MoW2S3Te3, nanosheet by Stillinger-Weber (force field) (remark: doubtful: the cell and its end members may not have kept one structure) -> alloy formation energy referenced to the corresponding MoSTe and WSTe sheets -0.008 meV atom⁻¹